Relaxed structures from a DFT study of a Si vacancy near the interface of SiO2 on 4H-SiC(11-20)

They can include metastable forms and reference structures, such as a clean host or a free molecule. Learned potentials proposed many of the starting structures, and made any amorphous part.

A periodic cell (C80H4O57Si105, charge -2, net moment 2 μB), relaxed in HSE06:
246
Lattice="10.6618 0 0 0 10.0772 0 0.455 0.5969 26.1351" pbc="T T T"
C 8.107 2.111 0.542
Si 2.804 0.145 0.635
C 2.832 2.069 0.591
C 6.417 9.517 0.62
Si 8.119 0.206 0.734
Si 4.574 5.183 0.738
C 4.551 7.072 0.666
Si 6.344 7.617 0.676
Si 1.028 2.63 0.775
Si 6.334 2.723 0.784
C 0.937 4.526 0.787
C 6.339 4.593 0.831
Si 9.925 5.349 0.804
C 10.052 7.218 0.753
C 1.081 9.51 0.76
Si 1.175 7.667 0.908
Si 5.452 0.143 2.172
Si 0.13 0.167 2.236
Si 3.7 2.661 2.196
Si 9.024 2.724 2.152
C 3.687 4.546 2.248
C 7.274 7.104 2.227
Si 9.05 7.768 2.247
C 3.677 9.611 2.201
C 9.018 9.654 2.239
C 5.464 2.031 2.263
C 0.123 2.051 2.264
C 9.031 4.616 2.277
Si 1.915 5.156 2.3
Si 7.253 5.221 2.322
Si 3.722 7.707 2.261
C 1.988 7.026 2.381
C 2.795 2.054 3.741
C 8.136 2.084 3.722
C 6.359 9.612 3.726
Si 2.804 0.162 3.758
Si 8.13 0.191 3.771
Si 1.015 2.675 3.803
Si 6.353 2.678 3.791
C 1.02 4.557 3.82
C 6.352 4.568 3.813
Si 4.582 5.195 3.792
Si 9.915 5.209 3.817
C 4.617 7.095 3.776
C 9.92 7.111 3.785
Si 1.04 7.715 3.835
Si 6.383 7.728 3.775
C 1.03 9.605 3.766
Si 0.136 0.164 5.318
Si 5.467 0.163 5.294
C 0.13 2.055 5.324
C 5.465 2.056 5.311
Si 3.687 2.679 5.301
Si 9.019 2.69 5.301
C 3.691 4.57 5.315
C 9.022 4.577 5.327
Si 1.918 5.199 5.347
Si 7.246 5.204 5.342
C 1.927 7.095 5.347
C 7.259 7.101 5.306
Si 3.704 7.72 5.317
Si 9.028 7.73 5.325
C 3.691 9.609 5.29
C 9.016 9.621 5.298
Si 2.801 0.165 6.845
Si 8.129 0.17 6.848
C 2.797 2.059 6.83
C 8.127 2.063 6.831
C 4.59 7.097 6.836
C 9.919 7.103 6.846
Si 6.364 7.724 6.85
C 1.024 9.613 6.845
C 6.354 9.613 6.825
Si 1.021 2.683 6.871
Si 6.35 2.684 6.861
C 1.028 4.571 6.865
C 6.357 4.573 6.852
Si 4.585 5.201 6.861
Si 9.915 5.206 6.866
Si 1.033 7.724 6.876
C 5.463 2.06 8.382
C 10.791 2.063 8.398
Si 3.687 2.684 8.386
Si 9.015 2.688 8.392
C 3.695 4.572 8.38
C 9.025 4.574 8.375
Si 1.922 5.203 8.41
Si 7.25 5.204 8.398
C 1.923 7.1 8.39
C 7.255 7.1 8.366
Si 3.699 7.722 8.383
Si 9.026 7.726 8.391
C 3.687 9.611 8.369
C 9.016 9.615 8.371
Si 5.464 10.244 8.386
Si 10.791 10.247 8.397
C 2.789 2.059 9.902
C 8.125 2.06 9.914
Si 6.347 2.693 9.944
C 1.03 4.576 9.928
C 6.375 4.578 9.907
Si 4.602 5.198 9.932
Si 9.915 5.204 9.92
C 4.594 7.096 9.888
C 9.922 7.1 9.905
Si 1.03 7.727 9.933
Si 6.37 7.72 9.92
C 1.014 9.62 9.921
C 6.348 9.609 9.907
Si 2.793 10.244 9.923
Si 8.121 10.244 9.922
Si 1.019 2.69 9.958
Si 3.687 2.691 11.445
C 3.7 4.57 11.441
C 9.04 4.571 11.427
C 1.927 7.104 11.442
C 7.274 7.099 11.426
Si 3.702 7.714 11.429
C 3.673 9.604 11.442
C 9.01 9.614 11.437
C 5.446 2.048 11.451
C 10.787 2.081 11.506
Si 9.008 2.689 11.469
Si 1.948 5.208 11.469
Si 7.25 5.193 11.513
Si 9.037 7.725 11.457
Si 5.441 10.251 11.463
Si 10.78 10.259 11.477
C 2.769 2.054 12.938
C 6.344 4.521 12.919
Si 9.964 5.221 12.934
C 4.636 7.047 12.885
C 8.09 2.026 12.974
Si 6.338 2.71 13.024
C 1.112 4.625 13.027
Si 4.653 5.161 13.004
C 9.948 7.1 12.975
Si 1.056 7.747 12.995
Si 6.372 7.727 12.953
C 1.002 9.625 12.996
C 6.294 9.634 12.982
Si 8.068 10.209 12.98
Si 2.779 10.253 12.991
Si 1.039 2.727 13.075
Si 8.971 2.717 14.423
C 9.252 4.511 14.429
Si 3.832 7.72 14.37
C 8.979 9.521 14.441
Si 3.631 2.641 14.471
C 2.049 7.234 14.499
C 7.231 7.269 14.481
Si 8.989 7.642 14.513
C 3.717 9.568 14.473
Si 10.678 10.197 14.503
C 10.736 2.008 14.582
C 5.427 2.094 14.6
C 3.744 4.544 14.571
Si 2.018 5.347 14.583
Si 5.498 10.175 14.677
H 8.454 9.866 15.341
H 2.922 2.155 15.672
O 5.742 2.973 15.729
O 2.994 9.551 15.746
O 1.007 5.081 15.832
O 9.701 6.892 15.83
O 4.557 7.289 15.76
O 6.165 9.268 15.833
Si 10.042 5.293 15.879
Si 1.776 8.431 15.925
O 0.517 9.444 15.866
O 8.482 2.309 15.956
O 0.361 2.406 15.967
Si 5.068 4.492 15.951
Si 6.212 7.328 16.016
O 6.217 5.58 16.133
Si 9.712 2.804 16.901
O 9.641 4.413 17.201
O 1.685 7.661 17.343
O 4.247 4.449 17.383
O 6.901 7.495 17.522
O 9.718 2.081 18.325
Si 4.515 4.197 18.923
Si 1.729 7.802 18.933
Si 7.125 8.185 18.927
O 8.584 8.918 19.011
O 5.828 9.141 19.207
O 4.148 2.68 19.304
O 3.316 7.975 19.262
O 6.062 4.378 19.36
O 0.626 8.921 19.37
O 3.544 10.36 19.717
O 1.371 6.483 19.819
Si 9.313 2.139 19.871
O 3.626 5.151 19.869
Si 4.375 9.015 19.883
Si 9.829 9.238 20
O 7.762 2.505 20.093
O 7.161 7.19 20.212
Si 3.31 1.741 20.27
O 1.751 2.13 20.251
O 9.69 0.697 20.458
Si 6.861 3.734 20.602
O 10.143 3.219 20.738
Si 2.422 5.696 20.771
Si 0.962 3.038 21.32
O 7.726 4.905 21.289
O 9.734 8.453 21.41
O 4.593 8.646 21.447
O 1.633 4.489 21.488
Si 7.171 6.383 21.592
O 3.738 1.796 21.828
O 5.853 3.246 21.755
O 3.037 6.594 21.98
O 5.667 6.36 22.209
Si 4.405 7.355 22.387
Si 5.029 2.231 22.668
O 8.129 7.003 22.745
O 1.004 2.32 22.788
Si 8.995 8.361 22.826
O 5.921 0.947 23.016
O 7.991 9.575 23.168
Si 7.205 0.667 23.949
O 4.371 7.865 23.921
O 8.104 2.019 23.966
O 4.56 2.927 24.041
O 10.135 8.284 23.983
O 10.052 3.776 24.085
Si 0.869 3.135 24.173
O 2.237 4.013 24.362
O 7.605 4.55 24.465
Si 8.659 3.299 24.78
Si 3.653 3.66 25.136
Si 3.954 8.335 25.392
Si 10.305 8.973 25.424
O 6.488 10.476 25.405
Si 7.773 5.786 25.528
O 7.447 7.404 25.484
O 3.87 9.973 25.497
O 0.776 2.445 25.64
O 4.322 5.088 25.555
O 0.969 9.947 25.553
O 9.153 10.105 25.551
H 6.023 2.889 25.748
O 9.38 5.648 25.703
O 2.467 7.737 25.724
H 1.916 5.522 26.052

A periodic cell (C80H4O57Si105, charge -3, net moment 1 μB), relaxed in HSE06:
246
Lattice="10.6618 0 0 0 10.0772 0 0.455 0.5969 26.1351" pbc="T T T"
C 8.105 2.11 0.541
Si 2.802 0.143 0.636
C 2.83 2.068 0.588
C 6.415 9.516 0.622
Si 8.117 0.204 0.737
Si 4.572 5.183 0.74
C 4.548 7.071 0.666
Si 6.341 7.616 0.678
Si 1.026 2.628 0.774
Si 6.332 2.722 0.785
C 0.934 4.525 0.786
C 6.337 4.592 0.83
Si 9.921 5.348 0.806
C 10.05 7.217 0.753
C 1.078 9.509 0.76
Si 1.173 7.666 0.91
Si 5.449 0.142 2.175
Si 0.127 0.165 2.238
Si 3.697 2.659 2.197
Si 9.021 2.723 2.156
C 3.684 4.544 2.246
C 7.271 7.103 2.226
C 3.674 9.61 2.2
C 9.015 9.653 2.239
C 0.12 2.05 2.261
C 5.461 2.03 2.261
C 9.028 4.615 2.277
Si 1.911 5.154 2.302
Si 7.25 5.219 2.324
Si 3.72 7.706 2.263
Si 9.047 7.766 2.251
C 1.985 7.025 2.381
C 2.792 2.053 3.737
C 8.132 2.083 3.721
C 6.357 9.611 3.725
Si 2.8 0.161 3.761
Si 8.127 0.19 3.775
Si 1.011 2.673 3.805
Si 6.349 2.676 3.794
C 1.017 4.555 3.818
C 6.349 4.566 3.811
Si 4.578 5.193 3.795
Si 9.911 5.207 3.821
C 4.614 7.093 3.774
C 9.917 7.109 3.784
Si 1.037 7.713 3.838
Si 6.381 7.726 3.778
C 1.028 9.603 3.765
Si 0.132 0.163 5.322
Si 5.463 0.162 5.298
C 0.126 2.053 5.321
C 5.461 2.054 5.309
Si 3.683 2.677 5.304
Si 9.015 2.688 5.307
C 3.687 4.568 5.311
C 9.019 4.575 5.326
Si 7.242 5.202 5.345
C 1.924 7.093 5.345
C 7.256 7.099 5.304
Si 3.701 7.718 5.321
Si 9.025 7.728 5.33
C 3.688 9.607 5.288
C 9.013 9.62 5.298
Si 1.914 5.196 5.351
Si 2.798 0.163 6.85
C 2.793 2.056 6.826
C 8.123 2.061 6.829
C 6.353 4.571 6.847
C 4.587 7.095 6.833
C 9.916 7.101 6.845
C 1.02 9.61 6.843
C 6.35 9.61 6.824
Si 8.125 0.168 6.855
Si 1.016 2.681 6.876
Si 6.346 2.683 6.866
C 1.023 4.569 6.862
Si 4.58 5.199 6.864
Si 9.911 5.204 6.874
Si 1.029 7.721 6.881
Si 6.361 7.722 6.856
C 5.458 2.057 8.379
C 10.786 2.06 8.395
Si 3.683 2.682 8.39
Si 9.01 2.687 8.401
C 3.689 4.57 8.373
C 9.02 4.573 8.376
Si 1.915 5.2 8.416
Si 7.245 5.2 8.402
C 1.92 7.098 8.387
C 7.252 7.096 8.364
Si 3.696 7.719 8.387
Si 9.022 7.723 8.399
C 3.684 9.608 8.366
C 9.013 9.613 8.37
Si 5.461 10.242 8.393
Si 10.787 10.246 8.403
C 2.783 2.056 9.895
C 8.121 2.058 9.914
C 1.017 4.574 9.922
C 6.372 4.577 9.898
Si 4.6 5.193 9.933
Si 9.903 5.2 9.94
C 4.592 7.093 9.884
C 9.918 7.098 9.906
Si 1.024 7.724 9.938
Si 6.369 7.715 9.928
C 1.01 9.618 9.919
C 6.346 9.604 9.905
Si 2.788 10.243 9.927
Si 8.118 10.243 9.932
Si 1.012 2.69 9.964
Si 6.344 2.693 9.951
C 5.441 2.04 11.446
Si 3.685 2.692 11.443
C 3.68 4.568 11.418
C 9.032 4.57 11.441
C 1.925 7.101 11.435
C 7.272 7.095 11.427
Si 3.698 7.711 11.429
C 3.67 9.601 11.438
C 9.006 9.612 11.44
C 10.783 2.08 11.503
Si 9.001 2.694 11.485
Si 1.939 5.204 11.469
Si 7.236 5.182 11.536
Si 9.036 7.719 11.471
Si 5.439 10.25 11.467
Si 10.775 10.26 11.483
C 2.766 2.053 12.929
C 6.304 4.522 12.903
C 4.634 7.044 12.877
C 8.091 2.038 12.986
Si 6.338 2.731 13.024
C 1.119 4.628 13.016
Si 4.643 5.15 12.981
Si 9.949 5.195 12.995
C 9.951 7.093 12.973
Si 1.048 7.742 12.991
Si 6.372 7.72 12.958
C 1.001 9.62 12.993
C 6.295 9.631 12.983
Si 8.07 10.222 12.993
Si 2.773 10.254 12.989
Si 1.033 2.733 13.082
Si 8.986 2.789 14.43
Si 3.828 7.719 14.36
C 8.981 9.509 14.441
Si 3.629 2.642 14.463
C 9.212 4.546 14.458
C 2.05 7.234 14.488
C 7.235 7.279 14.491
Si 9.002 7.62 14.523
C 3.717 9.567 14.466
Si 10.675 10.2 14.504
C 10.741 1.993 14.577
C 5.423 2.093 14.594
C 3.742 4.543 14.559
Si 2.014 5.341 14.58
Si 5.496 10.179 14.673
H 8.464 9.865 15.341
H 2.918 2.153 15.662
O 5.736 2.969 15.729
O 2.991 9.548 15.739
Si 10.047 5.273 15.842
O 9.746 6.903 15.834
O 4.552 7.295 15.754
O 6.154 9.277 15.84
Si 5.074 4.495 15.924
O 1.04 5.101 15.854
Si 1.771 8.427 15.909
O 0.517 9.442 15.869
O 8.505 2.309 15.963
O 0.385 2.396 15.96
Si 6.206 7.33 16.01
O 6.205 5.591 16.151
Si 9.739 2.821 16.884
O 9.686 4.42 17.216
O 1.702 7.672 17.343
O 4.248 4.444 17.369
O 6.889 7.506 17.527
O 9.747 2.083 18.316
Si 4.517 4.199 18.902
Si 1.732 7.806 18.925
Si 7.124 8.196 18.923
O 8.583 8.928 19.017
O 5.83 9.155 19.222
O 4.161 2.68 19.302
O 3.317 7.975 19.278
O 6.059 4.389 19.36
O 0.63 8.925 19.375
O 3.54 10.363 19.73
Si 9.324 2.148 19.848
O 1.372 6.491 19.82
O 3.623 5.143 19.861
Si 4.376 9.019 19.888
Si 9.832 9.25 19.995
O 7.772 2.514 20.076
O 1.756 2.14 20.25
O 7.16 7.203 20.215
Si 3.315 1.75 20.265
O 9.693 0.709 20.457
Si 6.868 3.739 20.589
O 10.143 3.225 20.738
Si 2.425 5.698 20.76
Si 0.962 3.046 21.314
O 7.73 4.91 21.284
O 9.737 8.468 21.41
O 1.633 4.496 21.489
O 4.595 8.651 21.455
Si 7.174 6.388 21.586
O 3.742 1.811 21.826
O 5.872 3.244 21.753
O 3.044 6.59 21.977
O 5.673 6.362 22.213
Si 4.408 7.355 22.386
Si 5.035 2.239 22.663
O 8.135 7.005 22.741
O 1.005 2.326 22.784
Si 8.995 8.365 22.822
O 5.917 0.95 23.02
O 7.987 9.574 23.172
Si 7.202 0.668 23.95
O 4.369 7.86 23.923
O 8.103 2.018 23.967
O 4.564 2.936 24.037
O 10.133 8.287 23.983
O 10.051 3.776 24.087
Si 0.869 3.136 24.169
O 2.237 4.013 24.361
O 7.605 4.55 24.464
Si 8.658 3.299 24.783
Si 3.653 3.66 25.134
Si 3.952 8.333 25.393
Si 10.302 8.973 25.426
O 6.485 10.477 25.407
Si 7.77 5.786 25.529
O 7.443 7.403 25.484
O 3.866 9.971 25.496
O 0.777 2.444 25.636
O 4.319 5.089 25.554
O 0.965 9.947 25.552
O 9.15 10.105 25.552
H 6.023 2.89 25.747
O 9.378 5.649 25.703
O 2.463 7.736 25.723
H 1.913 5.522 26.052

A periodic cell (C80H4O57Si105, charge -4), relaxed in HSE06:
246
Lattice="10.6618 0 0 0 10.0772 0 0.455 0.5969 26.1351" pbc="T T T"
C 8.108 2.111 0.539
Si 2.804 0.143 0.633
C 2.833 2.069 0.586
C 6.418 9.518 0.622
Si 8.121 0.205 0.737
Si 4.574 5.184 0.738
C 4.55 7.072 0.659
C 10.051 7.219 0.747
Si 6.344 7.617 0.677
Si 1.029 2.631 0.777
Si 6.335 2.724 0.785
C 0.938 4.528 0.784
C 6.34 4.595 0.828
Si 9.924 5.349 0.806
C 1.078 9.51 0.753
Si 1.174 7.667 0.907
Si 5.453 0.144 2.176
Si 0.132 0.167 2.237
Si 3.7 2.662 2.197
Si 9.024 2.725 2.157
C 3.688 4.547 2.244
C 7.274 7.106 2.223
Si 9.051 7.769 2.25
C 3.677 9.612 2.195
C 9.02 9.656 2.237
C 5.464 2.033 2.258
C 0.124 2.052 2.261
C 9.031 4.618 2.275
Si 1.915 5.157 2.303
Si 7.254 5.222 2.324
Si 3.723 7.708 2.262
C 1.987 7.029 2.377
C 2.796 2.057 3.734
C 8.136 2.087 3.718
C 6.361 9.615 3.723
Si 2.805 0.164 3.763
Si 8.132 0.193 3.777
Si 1.015 2.677 3.808
Si 6.353 2.68 3.795
C 1.021 4.56 3.817
C 6.354 4.571 3.808
Si 4.583 5.197 3.797
Si 9.915 5.212 3.823
C 4.618 7.097 3.771
C 9.921 7.113 3.781
Si 1.042 7.717 3.84
Si 6.385 7.731 3.781
C 1.032 9.607 3.762
Si 0.137 0.168 5.326
Si 5.469 0.167 5.303
C 0.13 2.058 5.319
C 5.465 2.059 5.305
Si 3.688 2.683 5.306
Si 9.019 2.694 5.31
C 3.691 4.574 5.309
C 9.024 4.581 5.325
Si 7.247 5.208 5.347
C 1.929 7.098 5.344
C 7.261 7.105 5.303
Si 3.706 7.723 5.326
Si 9.03 7.734 5.334
C 3.693 9.613 5.287
C 9.018 9.625 5.296
Si 1.919 5.202 5.355
C 2.796 2.063 6.821
C 8.127 2.068 6.826
C 6.358 4.579 6.843
C 4.593 7.102 6.834
C 9.922 7.108 6.844
C 1.026 9.617 6.843
C 6.356 9.617 6.822
Si 2.804 0.169 6.857
Si 8.131 0.175 6.86
Si 1.02 2.688 6.88
Si 6.351 2.691 6.868
C 1.028 4.576 6.861
Si 4.586 5.206 6.87
Si 9.915 5.211 6.88
Si 1.036 7.728 6.888
Si 6.367 7.729 6.864
C 5.462 2.066 8.371
C 10.789 2.068 8.392
Si 3.688 2.69 8.391
Si 9.013 2.696 8.407
C 3.694 4.578 8.374
C 9.025 4.581 8.375
Si 1.921 5.209 8.423
Si 7.25 5.211 8.408
C 1.928 7.106 8.389
C 7.259 7.106 8.367
Si 3.705 7.727 8.399
Si 9.028 7.732 8.409
C 3.691 9.616 8.368
C 9.019 9.621 8.369
Si 5.468 10.25 8.401
Si 10.792 10.253 8.411
C 2.783 2.063 9.885
C 8.122 2.068 9.911
C 1.021 4.583 9.921
C 6.379 4.589 9.896
Si 4.609 5.205 9.943
Si 9.908 5.212 9.948
C 4.602 7.102 9.89
C 9.926 7.108 9.908
Si 1.032 7.734 9.949
C 1.018 9.627 9.921
C 6.354 9.613 9.902
Si 2.796 10.25 9.94
Si 8.124 10.251 9.943
Si 1.014 2.699 9.969
Si 6.347 2.706 9.952
Si 6.381 7.726 9.952
C 5.437 2.044 11.425
Si 3.688 2.699 11.435
C 3.684 4.577 11.421
C 9.037 4.581 11.442
C 1.936 7.112 11.44
C 7.283 7.116 11.447
C 3.679 9.607 11.444
C 9.017 9.625 11.441
C 10.778 2.089 11.498
Si 8.999 2.706 11.491
Si 1.946 5.216 11.475
Si 7.246 5.21 11.549
Si 3.714 7.719 11.451
Si 9.043 7.731 11.489
Si 5.452 10.255 11.48
Si 10.781 10.268 11.495
C 2.747 2.051 12.896
C 6.306 4.522 12.88
C 4.654 7.054 12.889
C 8.09 2.05 12.983
Si 6.334 2.749 12.999
C 1.121 4.641 13.014
Si 4.66 5.166 12.99
Si 9.948 5.215 13.003
C 9.959 7.107 12.987
Si 1.058 7.75 13.008
Si 6.406 7.738 13.042
C 1.013 9.627 13.001
C 6.3 9.651 12.983
Si 2.789 10.247 13.011
Si 8.067 10.229 13.008
Si 1.024 2.744 13.078
Si 3.602 2.65 14.408
Si 8.987 2.795 14.429
Si 3.896 7.727 14.395
C 8.997 9.53 14.444
C 5.368 2.125 14.496
C 9.234 4.54 14.46
C 2.092 7.242 14.498
C 7.234 7.233 14.511
Si 8.941 7.641 14.538
C 3.756 9.566 14.498
Si 10.676 10.209 14.514
C 10.748 2.001 14.577
C 3.725 4.546 14.558
Si 2.014 5.357 14.58
Si 5.521 10.295 14.699
H 8.416 9.872 15.317
H 2.912 2.137 15.611
O 5.653 2.884 15.716
Si 10.047 5.299 15.835
O 9.745 6.922 15.837
O 4.686 7.259 15.754
O 3.034 9.512 15.781
O 1.042 5.123 15.856
Si 1.784 8.426 15.907
O 0.548 9.46 15.874
O 8.508 2.338 15.967
O 0.394 2.416 15.958
Si 4.985 4.368 15.953
Si 6.312 6.953 15.967
O 6.255 9.841 15.988
O 6.202 5.34 16.293
Si 9.746 2.852 16.87
O 9.695 4.447 17.22
O 1.69 7.655 17.34
O 4.134 4.354 17.386
O 6.897 7.418 17.469
O 9.767 2.115 18.311
Si 7.1 8.149 18.844
Si 4.469 4.16 18.912
Si 1.701 7.784 18.916
O 8.558 8.885 18.977
O 5.8 9.091 19.165
O 3.284 7.935 19.292
O 4.163 2.644 19.355
O 6.014 4.387 19.352
O 0.602 8.906 19.365
O 3.518 10.326 19.733
Si 9.303 2.141 19.824
O 1.334 6.474 19.826
O 3.58 5.108 19.872
Si 4.362 8.982 19.855
O 7.751 2.518 20.048
Si 9.793 9.229 19.958
O 7.139 7.181 20.175
Si 3.299 1.706 20.286
O 1.744 2.116 20.271
O 9.641 0.687 20.416
Si 6.839 3.731 20.566
O 10.118 3.188 20.762
Si 2.39 5.686 20.764
Si 0.941 3.026 21.323
O 7.702 4.899 21.268
O 9.713 8.466 21.392
O 4.594 8.632 21.431
O 1.597 4.485 21.502
Si 7.154 6.384 21.552
O 5.852 3.225 21.738
O 3.727 1.762 21.849
O 3.024 6.578 21.976
O 5.657 6.351 22.198
Si 4.394 7.345 22.369
Si 5.026 2.224 22.66
O 8.111 7.004 22.715
O 0.999 2.31 22.797
Si 8.98 8.359 22.804
O 5.918 0.945 23.024
O 7.983 9.572 23.172
O 4.359 7.859 23.909
Si 7.205 0.668 23.951
O 8.106 2.018 23.966
O 4.563 2.934 24.031
O 10.119 8.282 23.972
O 10.053 3.778 24.089
Si 0.87 3.134 24.173
O 2.238 4.012 24.36
O 7.609 4.551 24.462
Si 8.659 3.299 24.782
Si 3.656 3.659 25.133
Si 3.953 8.331 25.383
Si 10.299 8.969 25.416
O 6.488 10.481 25.408
Si 7.773 5.787 25.528
O 7.446 7.405 25.48
O 0.963 9.946 25.544
O 3.867 9.97 25.49
O 9.15 10.105 25.548
O 0.778 2.446 25.64
O 4.323 5.087 25.551
H 6.027 2.896 25.744
O 9.381 5.651 25.701
O 2.464 7.737 25.718
H 1.917 5.523 26.05

A periodic cell (C80H4O57Si105, charge +1, net moment 1 μB), relaxed in HSE06:
246
Lattice="10.6618 0 0 0 10.0772 0 0.455 0.5969 26.1351" pbc="T T T"
C 8.1 2.117 0.546
Si 2.797 0.146 0.624
C 2.819 2.074 0.596
C 6.409 9.521 0.626
Si 8.11 0.213 0.736
Si 4.566 5.186 0.738
C 4.538 7.074 0.66
Si 6.332 7.621 0.677
Si 1.016 2.636 0.774
Si 6.326 2.728 0.786
C 0.928 4.533 0.799
C 6.331 4.597 0.844
Si 9.916 5.356 0.81
C 10.04 7.225 0.766
C 1.075 9.517 0.768
Si 1.166 7.672 0.912
Si 0.119 0.177 2.238
Si 5.439 0.152 2.172
Si 3.688 2.67 2.194
Si 9.012 2.735 2.152
C 7.257 7.114 2.243
C 3.666 9.619 2.205
C 9.006 9.664 2.25
C 5.453 2.04 2.273
C 0.111 2.06 2.27
C 3.676 4.555 2.258
C 9.018 4.626 2.291
Si 1.903 5.165 2.305
Si 7.241 5.23 2.331
Si 3.71 7.716 2.256
Si 9.034 7.778 2.253
C 1.975 7.036 2.395
C 8.122 2.098 3.734
C 6.344 9.625 3.742
Si 2.789 0.175 3.756
Si 8.115 0.205 3.772
C 2.782 2.067 3.752
Si 1.001 2.688 3.801
Si 6.339 2.691 3.794
C 1.006 4.57 3.836
C 6.337 4.581 3.835
Si 4.566 5.208 3.795
Si 9.9 5.223 3.822
C 4.599 7.108 3.791
C 9.903 7.124 3.805
Si 1.024 7.729 3.839
Si 6.366 7.741 3.782
C 1.016 9.618 3.781
Si 0.119 0.181 5.318
Si 5.449 0.18 5.295
C 0.113 2.072 5.337
C 5.448 2.073 5.329
Si 3.67 2.696 5.3
Si 9.002 2.707 5.298
C 3.674 4.587 5.334
C 9.005 4.594 5.347
C 7.238 7.118 5.337
Si 3.685 7.737 5.32
Si 9.009 7.748 5.332
C 3.674 9.626 5.307
C 8.999 9.638 5.316
Si 1.9 5.216 5.351
Si 7.229 5.222 5.351
C 1.908 7.112 5.37
Si 2.78 0.185 6.844
Si 8.109 0.191 6.847
C 2.777 2.08 6.845
C 8.107 2.084 6.846
Si 1 2.704 6.868
Si 6.331 2.705 6.86
C 1.007 4.593 6.888
C 6.337 4.595 6.887
Si 4.563 5.223 6.866
Si 9.895 5.227 6.869
C 4.568 7.119 6.865
C 9.896 7.124 6.876
Si 1.012 7.745 6.883
Si 6.341 7.746 6.864
C 1.003 9.633 6.866
C 6.333 9.634 6.852
Si 5.438 0.193 8.387
Si 10.77 0.194 8.397
C 5.436 2.087 8.402
C 10.765 2.087 8.416
Si 3.658 2.707 8.381
Si 8.991 2.712 8.383
C 3.672 4.597 8.408
C 9.003 4.601 8.401
Si 1.899 5.228 8.414
Si 7.228 5.23 8.411
C 1.899 7.125 8.424
C 7.23 7.127 8.421
Si 3.674 7.748 8.39
Si 9.005 7.753 8.401
C 3.663 9.636 8.396
C 8.992 9.64 8.394
C 2.758 2.086 9.915
C 8.089 2.09 9.922
Si 6.316 2.717 9.937
Si 4.562 5.231 9.939
Si 9.901 5.233 9.919
C 4.564 7.125 9.932
C 9.899 7.128 9.945
Si 1.01 7.755 9.947
Si 6.334 7.76 9.943
C 0.988 9.647 9.948
C 6.319 9.644 9.944
Si 2.764 10.27 9.926
Si 8.097 10.275 9.918
Si 0.985 2.715 9.954
C 1.015 4.603 9.96
C 6.337 4.61 9.958
Si 3.634 2.715 11.438
C 9.006 4.608 11.436
C 5.401 2.095 11.469
C 10.735 2.109 11.521
Si 8.962 2.716 11.452
C 3.692 4.601 11.492
Si 1.904 5.234 11.498
Si 7.242 5.239 11.478
C 1.895 7.129 11.497
C 7.254 7.152 11.525
Si 3.675 7.744 11.45
Si 9.025 7.773 11.466
C 3.646 9.63 11.479
C 8.979 9.65 11.461
Si 5.401 10.295 11.461
Si 10.754 10.29 11.478
C 2.696 2.066 12.919
C 4.648 7.079 12.95
C 8.021 2.057 12.972
Si 6.265 2.7 13.025
Si 4.606 5.192 13.04
Si 9.875 5.24 12.96
C 9.873 7.135 13.043
Si 1.035 7.777 13.039
Si 6.316 7.848 12.963
C 0.963 9.649 13.024
C 6.253 9.716 13.04
Si 2.732 10.272 13.003
Si 8.047 10.267 12.969
Si 0.968 2.752 13.07
C 6.44 4.58 13.05
C 1.023 4.653 13.065
C 7.304 4.765 14.279
Si 3.504 2.651 14.437
Si 8.907 2.714 14.417
C 8.821 4.597 14.382
Si 3.845 7.762 14.421
Si 8.948 7.769 14.525
C 3.703 9.619 14.529
C 8.934 9.596 14.469
Si 10.661 10.244 14.516
Si 5.409 0.346 14.649
C 10.668 2.061 14.595
C 5.335 2.255 14.642
C 3.682 4.534 14.588
Si 1.918 5.378 14.614
C 2.065 7.261 14.552
O 7.165 7.527 14.555
H 8.45 9.995 15.367
O 6.611 4.807 15.463
H 2.79 2.159 15.636
Si 5.181 3.986 15.672
O 0.736 5.166 15.727
O 4.823 7.337 15.715
O 9.394 6.924 15.849
O 3.023 9.536 15.825
O 8.377 2.319 15.937
Si 9.778 5.322 15.852
O 0.503 9.467 15.863
O 6.173 9.62 15.887
O 10.916 2.484 15.977
Si 6.258 8.006 16.023
Si 1.76 8.455 15.974
Si 9.589 2.821 16.925
O 4.789 4.119 17.218
O 9.438 4.437 17.166
O 1.668 7.631 17.336
O 7.017 7.55 17.355
O 9.602 2.097 18.324
Si 4.689 4.119 18.837
Si 1.76 7.767 18.942
Si 7.232 8.096 18.915
O 8.657 8.862 18.981
O 5.892 8.974 19.125
O 3.338 8.003 19.209
O 4.053 2.732 19.275
O 6.191 4.252 19.386
O 0.67 8.881 19.367
O 3.766 5.267 19.489
O 3.79 10.384 19.6
O 1.446 6.406 19.755
Si 9.354 2.122 19.92
Si 4.449 8.97 19.857
Si 9.886 9.209 20.013
O 7.274 7.014 20.098
Si 3.354 1.678 20.247
O 1.759 1.874 20.25
O 7.816 2.414 20.262
O 9.766 0.67 20.425
Si 2.604 5.612 20.58
O 10.267 3.216 20.668
Si 6.915 3.666 20.71
O 1.948 4.298 21.224
Si 1.079 2.943 21.257
O 7.795 4.842 21.353
O 9.77 8.442 21.412
O 4.642 8.62 21.413
Si 7.255 6.336 21.58
O 3.773 1.736 21.797
O 5.822 3.253 21.796
O 3.177 6.483 21.821
O 5.749 6.368 22.166
Si 4.457 7.318 22.357
Si 5.02 2.195 22.696
O 8.182 7.005 22.711
O 1.049 2.358 22.77
Si 9.027 8.37 22.837
O 5.934 0.926 23.017
O 8.012 9.576 23.157
O 4.326 7.821 23.886
Si 7.22 0.66 23.958
O 8.1 2.022 23.968
O 10.157 8.289 23.993
O 4.514 2.883 24.051
O 10.043 3.774 24.061
Si 0.868 3.157 24.164
O 2.228 4.046 24.36
O 7.596 4.556 24.471
Si 8.656 3.306 24.779
Si 3.636 3.665 25.138
Si 3.937 8.323 25.371
Si 10.3 8.982 25.436
O 6.485 10.47 25.407
Si 7.768 5.786 25.54
O 7.446 7.406 25.491
O 3.859 9.962 25.487
O 0.771 2.462 25.63
O 4.327 5.083 25.554
O 0.957 9.96 25.566
O 9.139 10.106 25.554
O 9.376 5.64 25.712
O 2.452 7.734 25.728
H 6.008 2.886 25.757
H 1.906 5.532 26.064
